DFT results

Task: estimate the LDA result for Ga2S2Te2Zn (C2).
Answer: calculated E_g 0.74 eV